compound, case, method, remark, result
α-cristobalite SiO2(101) with 4.9 single silanols per nm², "band of the Si-O stretch of O bonded to Al and Si (mixed with the Al-O stretch of O bonded to Al and Si; one mode per cell) at the reacting site after the step O-SiMe3* + Al2Me6 → O-Al2Me5* + SiMe4 (earlier: SiMe3(NMe2) binds at O-H and loses NMe2 as HNMe2), 1.6 nm² cell", PBEsol, "not checked against measurements; the product may have lower forms; rough, from few k-points", in-plane IR intensity per cell (x + y) 26 km/mol
β-Si3N4(10-10) with 4.5 NH2/nm² and 4.5 NH/nm², "band of the bend of NH bonded to two Si (one mode per cell) at the reacting site after the step N-H* + SiMe3(NMe2) → N-SiMe3* + HNMe2, 1.3 nm² per periodic cell", rev-vdW-DF2, not checked against measurements; the product may have lower forms, IR band intensity per simulation cell (electric field along the surface normal) 46 km/mol
"(001)-oriented silicon (2×1 surface, bare apart from the active site)", "band of the twist of SiH2 bonded to two Ge (one mode per cell) at the reacting site before the step SiH2* → SiH* + H* (bridging neighbouring atoms of two dimers in one row (Ge and Ge)), 2.4 nm² per periodic cell", PBEsol, not checked against measurements, IR band intensity per simulation cell (electric field along the surface normal) 0.0 km/mol
bare AlN(10-10) surface with no adsorbates, "band of the Al-N stretch of N bonded to Al and two C (mixed with the symmetric N-C stretch of CH3 bonded to N; one mode per cell) at the reacting site after the step SiMe3(NMe2) → SiMe3* + NMe2*, 0.9 nm² per periodic cell", PBEsol, "not checked against measurements; the product may have lower forms; rough, from few k-points", in-plane IR intensity per cell (x + y) 57 km/mol
bare Ru(0001), "band of the rock of CH3 bonded to N (mixed with the antisymmetric deformation of CH3 bonded to N; the highest in wavenumber of 4 such; 5 modes per cell) at the reacting site after the step Ta(NMe2)5 → Ta(NMe2)4* + NMe2*, 1.0 nm² cell", PBEsol, not checked against measurements; another conformer than in r2SCAN+rVV10; the product may have lower forms, IR band intensity per simulation cell (electric field along the surface normal) 19 km/mol
a-InGaZnO4 surface at a coverage of 6.9 OH/nm², "band of the C-C stretch of CH3 bonded to C (one mode per cell) at the reacting site before the step O-H* + O-ZnEt* → (O)2Zn* + C2H6 (earlier: ZnEt2 binds at O-H and loses Et as C2H6), 1.2 nm² per periodic cell", r2SCAN+rVV10, "not checked against measurements; one small patch, and a learned potential made the glass", IR band intensity per simulation cell (electric field along the surface normal) 0.0 km/mol
hydroxylated monoclinic HfO2(001) (bridging OH density 7.6 nm⁻²), "band of the skeletal bend at Hf bonded to six O (mixed with the skeletal bend at Mo bonded to Cl and five O; Mo-O stretch of O bonded to two Hf and Mo; one mode per cell) at the reacting site after the step O-H* + MoO2Cl2 → O-MoO2Cl* + HCl, 1.1 nm² per periodic cell", rev-vdW-DF2, "not checked against measurements; the product may have lower forms; less sure, as it couples to atoms that were held", IR band intensity per simulation cell (electric field along the surface normal) 32 km/mol
uncovered (110) face of molybdenum, "band of the umbrella of CH3 bonded to Si (one mode per cell) at the reacting site after the step SiMe3(NMe2) → SiMe3* + NMe2*, 1.1 nm² per periodic cell", rev-vdW-DF2, not checked against measurements; the product may have lower forms, IR band intensity per simulation cell (electric field along the surface normal) 0.9 km/mol
"GaN(10-10), with one F on each top Ga and one H on each top N", "band of the bend of NH bonded to three Ga (12 modes per cell), 1.0 nm² cell", r2SCAN+rVV10, not checked against measurements, IR band intensity per simulation cell (electric field along the surface normal) 10 km/mol
uncovered (111) face of iridium, "band of the Ir-C stretch of CH3 bonded to Ir (one mode per cell) at the reacting site before the step Me* + H* → CH4 (earlier: CH4 dissociates at a bond to H), 1.0 nm² per periodic cell", r2SCAN+rVV10, not checked against measurements, IR band intensity per simulation cell (electric field along the surface normal) 0.1 km/mol
"hydroxylated hexagonal La2O3(0001), with 10.0 OH per nm²", "band of the Si-O stretch of O bonded to three La and Si (mixed with the symmetric La-O stretch of O bonded to three La and Si; one mode per cell) at the reacting site after the step O-H* + SiMe3(NMe2) → O-SiMe3* + HNMe2, 1.2 nm² cell", r2SCAN+rVV10, not checked against measurements; one of several forms of this termination; the product may have lower forms, IR band intensity per simulation cell (electric field along the surface normal) 170 km/mol
hydroxyl-covered (0001) face of alpha-Al2O3 with 15.3 bridged OH groups/nm², "band of the antisymmetric Mo-F stretch of F bonded to Mo (one mode per cell) at the reacting site after the step O-H* + O-MoF5* → (O)2MoF4* + HF (earlier: MoF6 binds at O-H and loses F as HF), 1.4 nm² per periodic cell", PBEsol, "not checked against measurements; the product may have lower forms; less sure, as it couples to atoms that were held; rough, from few k-points", in-plane IR intensity per cell (x + y) 50 km/mol